Simulation summary

Crystal	Symmetry	Case	Method	Remark	Result
Pd8InGa2	Immm	(0 0 1)-oriented surface, 12.1 Å film	r2SCAN meta-GGA	-	surface energy 1.50 J/m²
SrCu3	R-3m	-	N12-SX	-	calculated band gap 0.00 eV
Hf4Nb2Al3C3	C2/c	V_Hf^0 center (site 1 of 2), 24-atom cell, from the pure elements	PET-OMat-S (machine-learned potential)	-	defect formation energy 4.68 eV
ZrTi3Co4Ge4	Cm	-	DFT (PBEsol)	-	density of states within about 0.4 eV of the Fermi level 0.843 states/eV per atom; energy of mixing from TiCoGe and ZrCoGe in the P63mc structure 9.806 meV/atom
Sc6AgTe2	P-62m	-	HSE06 hybrid DFT	doubtful: it includes the strain energy of another functional's geometry	energy of formation -0.67 eV per atom
Ta2CrB6	P6/mmm	C substituting for B (site 1 of 2), 1 in 24	BEEF-vdW	-	density of states within about 0.4 eV of the Fermi level 0.375 states/eV per atom; spin polarisation near the Fermi level 20.67 %; net spin moment of the cell 8.69 μB; largest spin moment on one atom 2.172 μB
Ga2BP3	P3m1	V_B^0 center (site 1 of 2), 48-atom cell	DFT-LDA	doubtful: the moment doesn't fit the electron count, so bands are partly filled on this k-mesh	net spin moment of the cell 0.536 μB; largest spin moment on one atom 0.046 μB
Ge4Si	Cm	Sn substituting for Si (site 2 of 2), 1 in 6	AM05	-	substitution energy 0.18 eV